Computed values

Q: What does r²SCAN with semicore states give for an O atom (bonded to 1 In and 2 Ga at 1.83 to 2.14 Å) (the 2nd highest in coupling of 3 such) in a-In–Ga–Zn–O with cation ratio In:Ga:Zn = 1:4:1 (defect-free, quenched sample 2) (remark: such values missed their lab check; a learned potential made the glass)?
A: The oxygen-17 quadrupolar coupling C_Q is 6.26 MHz.

Q: What does r²SCAN-D4//ωB97X-D3(BJ) give for the gas-phase dissociation BOF → BO + F (remark: not checked against measurements)?
A: The dissociation energy at 0 K is 6.76 eV.

Task: estimate the r²SCAN+rVV10 result for the band of the antisymmetric N-H stretch of weakly hydrogen-bonded NH2 bonded to Al (6 modes per cell) at the reacting site before the step N-H* + HfCl4 → N-HfCl3* + HCl on saturated AlN(10-10) with one Al–NH2 bond per topmost Al and one N–H bond per topmost N (0.9 nm² cell) (remark: not checked against measurements).
Answer: surface-normal component of the infrared intensity per cell 2.0 km/mol

Q: What does r²SCAN with a full core hole give for an O atom (neighbours Ga at 1.85 Å (which has 4 O), In at 2.07 Å (4 O), In at 2.16 Å (5 O); 2.84 Å from the defect) at an O vacancy (charge +2; the missing O was bonded to 1 In, 1 Ga and 1 Zn; nearest metals Ga at 1.8 Å, Zn at 1.8 Å, In at 2.2 Å, Zn at 2.8 Å and Zn at 3.3 Å) in amorphous InGaZnO4 of low density (5.53 g/cm³) (1 eV broadening, energy scale calibrated to ZnO's measured peak) (remark: such values missed their lab check; a learned potential made the glass)?
A: The O K-edge onset energy (σ = 0.25 Mb) is 531.25 eV, the intensity-weighted mean energy of the O K-edge absorption (528–548 eV) is 538.59 eV, the location of the 1st of 4 maxima in the O K-edge absorption cross-section is 532.9 eV, the energy of the 2nd of 4 maxima in the oxygen K-edge X-ray absorption spectrum is 537.8 eV, the O K-edge absorption peak energy (3rd of 4 peaks) is 540.6 eV and the position of the 4th of 4 absorption peaks at the O K edge is 544.5 eV.

Q: What does r²SCAN+rVV10 give for the B2H6/Ge(100) adsorption system, bare p(2×2) substrate with buckled dimers (coverage 0.78 per nm², intact) (remark: at best metastable, as a reacted form is lower in r2SCAN+rVV10)?
A: The d_min(H_ads-Ge_surf) is 2.10 angstrom and the largest Δr(B–H) upon adsorption is 0.028 angstrom.

Task: estimate the RPBE//PBE0-D3(BJ) result for the gas-phase reaction SiF4 → SiF3 + F.
Answer: ΔH_298K of reaction 630.9 kJ/mol

Task: estimate the ωB97M-V/SMD//B3LYP-D4 result for the aqueous cleavage of the Si-N bond of Si(NH2)2F-NHSiH3 (a cluster model of silicon nitride) by F⁻ (2 further explicit waters, etchant at 1 mol/L, a second alternative to the lowest path found, associative path) (remark: this method missed its lab check; ωB97M-V's Si-N barriers are far below those from measured etch rates).
Answer: Gibbs free energy barrier at 25 °C (largest rise from the reactants or any preceding minimum) 74.0 kJ/mol

Task: estimate the DFT-HSE06 result for C-site Sn in monoclinic B4C (Cm, No. 8) (on the 2a site with 6 B neighbours at a mean 1.74 Å) (remark: a charge may not be stable; the host's gap may be too narrow).
Answer: (+/0) defect level above the top of the valence band 0.11 eV, (+/0) defect level below the bottom of the conduction band 3.68 eV, (0/2−) defect level above the top of the valence band 3.54 eV and (0/2−) defect level below the bottom of the conduction band 0.26 eV

Task: estimate the HSE06 ΔSCF on r²SCAN geometries result for F on O's site next to interstitial F in monoclinic ZrO2 (P21/c) (charge 0, on the O site with 3 Zr at 2.05 to 2.16 Å, atom: Zr with 6 O at 2.05 to 2.33 Å and 2 F at 2.31 to 2.44 Å, 2.3 Å from the defect) (remark: such values missed their lab check, which had only other elements).
Answer: Zr 3d BE shift vs. pristine crystal 0.56 eV

Task: estimate the optB88-vdW//rev-vdW-DF2 result for CH2CHCH2(a) → CH2CHCH(a) + H(a) on CoSi(100)-Co/Si (remark: not checked against measurements).
Answer: energy change of the surface reaction, each species adsorbed on its own 0.54 eV

Task: estimate the RPBE//rev-vdW-DF2 result for C6H6 adsorbed on Mo(110) precovered with 11.4 O per nm² (1.75 nm² cell) (remark: the same calculation in rev-vdW-DF2 missed its lab check on clean surfaces; the layer has a lower arrangement that the search missed).
Answer: adsorption energy ΔE_ads (exothermic negative) 1.09 eV

Q: What does ωB97M-V without VV10//ωB97X-D3(BJ) give for gaseous HfF3(NH3) (name: amminetrifluorohafnium)?
A: The total dipole moment is 5.64 D.

Task: estimate the rev-vdW-DF2 result for an adlayer of atomic Al on Al-terminated θ-CuAl2(001) (1.46 nm² cell).
Answer: Φ(θ = 0.7 nm⁻²) 4.20 eV, layer-averaged Bader charge of the adsorbates at a surface density of 0.7 nm⁻² 0.09 e, Φ(θ = 10.9 nm⁻²) 4.33 eV, layer-averaged Bader charge of the adsorbates at a surface density of 10.9 nm⁻² 0.13 e, Φ(θ = 13.7 nm⁻²) 4.33 eV and layer-averaged Bader charge of the adsorbates at a surface density of 13.7 nm⁻² 0.09 e

Task: estimate the HSE06-D3(BJ)//r²SCAN+rVV10 result for the etch reaction MgCl2(s) + 2 CF3COOH(g) → Mg(CF3COO)2(g) + 2 HCl(g) of bulk MgCl2 crystal (R-3m) (remark: only r2SCAN+rVV10 has a lab check's verdict).
Answer: overall reaction energy per atom removed 2.36 eV

Q: What does a collision-limit estimate on CCSD(T)//PBE0-D3(BJ) give for the gas-phase reaction Si(GeH3)F3 → SiF3 + GeH3 (remark: not checked against measurements)?
A: The log10(k∞,max/s⁻¹) at 200 °C is -18.5, the log10(k∞,max/s⁻¹) at 300 °C is -12.1 and the log10(k∞,max/s⁻¹) at 400 °C is -7.6.

Q: What does scalar-relativistic MP2 give for an isolated pair of neutral Sb and Xe atoms (lowest electronic state found, relative to the separate atoms) (remark: not checked against measurements)?
A: The two-body interaction energy at 0.8 Å separation is 795.1 eV, the two-body interaction energy at 0.9 Å separation is 508.6 eV, the two-body interaction energy at 1 Å separation is 328.2 eV, the two-body interaction energy at 1.1 Å separation is 216.6 eV, the two-body interaction energy at 1.2 Å separation is 147.0 eV and the two-body interaction energy at 1.3 Å separation is 102.1 eV.

Q: What does HSE06-D3(BJ)//r²SCAN+rVV10 give for MoOCl4 adsorbed on Si(100)-(2×1), with one H on each dimer atom (1.18 nm² cell) (remark: not checked against measurements; an electron probably moves on adsorption; its electronic state is in doubt)?
A: The energy change on adsorption of the intact molecule (negative if bound) is -0.87 eV.

Task: estimate the LAK result for Sn4As3 (R-3m) (r2SCAN structure) (remark: without dispersion, so weakly bound layers or chains may lie too far apart).
Answer: mean Fermi velocity v_F 9.49 ×10⁵ m/s

Q: What does ωB97X-D3(BJ) give for the product complex (PC) for the ligand exchange Zn(C2H5)2(g) + BH3(g) → ZnH(C2H5)(g) + BH2CH2CH3(g) (singlet)?
A: The Zn–C distance (bond broken in the reaction) is 3.04 angstrom, the bond order (Mayer) of the Zn–C bond broken on going from reactants to products is 0.00, the B–H distance (bond broken in the reaction) is 1.30 angstrom, the bond order (Mayer) of the B–H bond broken on going from reactants to products is 0.60, the separation of the zinc and hydrogen atoms between which the reaction forms a bond is 1.77 angstrom and the Mayer bond index of the Zn-H bond that the reaction creates is 0.37.

Q: What does DFT-r2SCAN give for decohesion between adjacent (110) planes in cubic BN (F-43m, No. 216) (cut between atomic planes 1.28 Å apart, with B and N outermost on both sides)?
A: The traction at a rigid opening displacement of 1.4 Å is 24.6 GPa, the traction at a rigid opening displacement of 1.9 Å is 8.87 GPa, the traction at a rigid opening displacement of 2.6 Å is 2.61 GPa and the traction at a rigid opening displacement of 3.6 Å is 0.57 GPa.

Task: estimate the scalar-relativistic r²SCAN result for an isolated Ti⁰–Xe⁰ atom pair (lowest electronic state found, the interaction energy over the bare nuclei's repulsion) (remark: not checked against measurements; r2SCAN's free Ti atom has a configuration that isn't the lowest in CCSD(T)).
Answer: screening function at r = 1 Å 0.0109, screening function at r = 1.1 Å 0.00811, screening function at r = 1.2 Å 0.00601, screening function at r = 1.3 Å 0.00456, screening function at r = 1.4 Å 0.00345 and screening function at r = 1.5 Å 0.00261

Q: What does PBEsol ΔSCF on HSE06 geometries give for a Si atom (bonded to 1 O at 1.64 Å and 3 Si at 2.30 to 2.33 Å; 2.4 Å into the Si from the interface) in a stack of SiO2-on-Si(001) system compressed by 1.5% along both in-plane axes (remark: atoms' shifts narrowly missed their lab check; one small model of the interface; the frozen core made Si's shifts 12% too large in test molecules)?
A: The Si 2p chemical shift from the average binding energy in the bulk-like region of the elemental Si is 0.46 eV, the Si 2p binding-energy shift in the initial-state approximation, referenced to the mean line inside the silicon is 0.10 eV and the Si 2p final-state shift vs. the mean BE inside the Si layer is 0.36 eV.

Q: What does RPBE give for hexagonal TaN (P-6m2, No. 187) (WC-type structure, in hydrostatic tension)?
A: The hydrostatic tensile stress at a mean linear strain of 0.8% is 7.32 GPa, the hydrostatic tensile stress at a mean linear strain of 2% is 16.8 GPa, the hydrostatic tensile stress at a mean linear strain of 4% is 29.3 GPa, the hydrostatic tensile stress at a mean linear strain of 6% is 38.4 GPa, the hydrostatic tensile stress at a mean linear strain of 8% is 44.7 GPa and the hydrostatic tensile stress at a mean linear strain of 10% is 48.8 GPa.

Task: estimate the r²SCAN with HSE06 band edges result for Al-site As in MgAl2O4 spinel (Fd-3m, No. 227) (remark: the host's gap may be too narrow).
Answer: (2+/0) defect level above the top of the valence band 3.58 eV, (2+/0) defect level below the bottom of the conduction band 3.60 eV, (0/2−) defect level above the top of the valence band 6.12 eV and (0/2−) defect level below the bottom of the conduction band 1.07 eV